* PbMgCa(112) surface (Pnma): r2SCAN meta-GGA surface formation energy 0.7 J m-2
* Bi2TlAu2(100) surface (C2/m): r2SCAN+rVV10 surface formation energy 0.6 J m-2
* BiPbTl3(001) surface (C2/m): r2SCAN+rVV10 surface formation energy 0.4 J m-2
* CsSCN (cesium thiocyanate) (Pnma), (011) surface plane: r2SCAN meta-GGA surface formation energy 0.1 J m-2
* Cu2NiTeO6 (I212121), (111) surface: r2SCAN+U (remark: may be polar) surface formation energy 1.1 J m-2
* Fe13Ni3 (Amm2), (010) surface: r2SCAN meta-GGA surface formation energy 2.5 J m-2
* Pd2AuBi (Fm-3m), (331) surface: r2SCAN+rVV10 surface formation energy 1.2 J m-2
* EuI3 (Cmcm), (021) surface: r2SCAN+rVV10 surface formation energy 0.2 J m-2